First-principles data

- MoWS4 (No. 12), -0.5% isotropic strain within the (100) plane: GFN1-xTB (tight binding) hole mass (harmonic mean over directions) 1.100 m_e
- BiSb3Te6, nanosheet: DFT (PBE) (remark: doubtful) hole mass (harmonic mean over directions) 0.480 m_e
- NaScTe2 (No. 140), lattice fixed to that of NaAlTe2: DFT (PBE) hole mass (harmonic mean over directions) 0.537 m_e
- Li4TiS4 (I-42m): DFT (PBEsol) hole mass (harmonic mean over directions) 1.663 m_e
- SrCdBiF (No. 129), lattice fixed to that of SrCdSbF: DFT (PBEsol) hole mass (harmonic mean over directions) 0.347 m_e
- CaBaHfZrO6 (No. 6): DFT (PBEsol) (remark: doubtful) hole mass (harmonic mean over directions) 2.150 m_e
- α-CdSO4 (No. 31), +3% isotropic strain within the (100) plane: DFT (PBE) (remark: doubtful) hole mass (harmonic mean over directions) 6.121 m_e
- MgHgZn3S5 (No. 160): DFT-LDA hole mass (harmonic mean over directions) 0.453 m_e
- In2GaSc3N6 (No. 8): DFT (PBE) hole mass (harmonic mean over directions) 1.084 m_e
- Mg2SSe (P4/mmm), +1.5% uniaxial strain along [110], other dimensions held: DFT-LDA hole mass (harmonic mean over directions) 0.389 m_e
- Na2ZnTe2 (No. 14): WC hole mass (harmonic mean over directions) 0.438 m_e
- Al2B2N3As (No. 187): LDA+SOC hole mass (harmonic mean over directions) 0.152 m_e
- pyrargyrite (Ag3SbS3), -1.6% isotropic strain within the (0001) plane: DFT (PBEsol) hole mass (harmonic mean over directions) 0.431 m_e, energy relative to the unstrained cell 0.846 meV/atom, mean in-plane stress, positive in tension -0.400 GPa
- PbZnTe2 (No. 160): r2SCAN meta-GGA hole mass (harmonic mean over directions) 0.416 m_e
- Ga5AlP4As2 (No. 8): DFT (PBEsol) hole mass (harmonic mean over directions) 0.191 m_e
- SnSi4Ge5 (I-4), +1.6% uniaxial strain along [001]: GLLB-SC hole mass (harmonic mean over directions) 0.141 m_e
- GeSc2S4 (No. 119): DFT (PBE) hole mass (harmonic mean over directions) 0.228 m_e
- Ge3Sn3N8 (No. 174): DFT (PBE) (remark: doubtful) hole mass (harmonic mean over directions) 1.979 m_e
- Mg2Cd3Zn3O8 (No. 156), +2.4% [0001] uniaxial strain: DFT (PBEsol) (remark: doubtful: the gap is so narrow that the bands may be inverted) hole mass (harmonic mean over directions) 0.493 m_e
- GeSi3 (Pmn21): DFT (PBEsol) hole mass (harmonic mean over directions) 0.186 m_e
- ZrGeO4 (No. 4): DFT-LDA (remark: doubtful) hole mass (harmonic mean over directions) 3.342 m_e
- Sr3ScNbO7 (I4mm): DFT (PBEsol) hole mass (harmonic mean over directions) 1.520 m_e
- BaPbTi2O6 (No. 38): DFT (PBEsol) (remark: doubtful) hole mass (harmonic mean over directions) 1.222 m_e
- Ba2ZrPbO6 (No. 123), +1% isotropic strain within the (110) plane: DFT (PBEsol) (remark: doubtful) hole mass (harmonic mean over directions) 1.206 m_e